When Ge(In) in CrVO4-type indium(III) phosphate (1-in-6 replacement) is calculated with PET-OMat-S+D3(BJ) (machine-learned potential), the substitution energy is 1.95 eV. When Bi(Sn) (7-fold site) in Ru3Sn7 in Im-3m (1-in-28 replacement) is calculated with PET-MAD-S 1.6+D3(BJ) (machine-learned potential), the substitution energy is 0.35 eV. When Zr(Nb) in Hf2NbC3 in P-3m1 (1-in-4 replacement) is calculated with r2SCAN, the substitution energy is -0.72 eV. We ran PET-MAD-S 1.6 (machine-learned potential) on Be(Mg) in MgCd2ZnTe4 in Pmm2 (1-in-4 replacement) and found that its substitution energy is 1.39 eV.